DFT (PBEsol) gives ZrSiC2 (No. 186) a calculated density of 4.541 g/cm3, an average distance from each atom to its closest neighbor of 1.970 Å, a unit cell dimension a of 3.284 Å, a c-axis lattice parameter of 11.22 Å and a mean distance d_avg of the 4 nearest atoms from the Zr site of 2.141 Å.
DFT (PBE) predicts that ZrTi3V2N6 (Pmm2) has a DOS within ~0.4 eV of E_F of 0.575 states/eV per atom.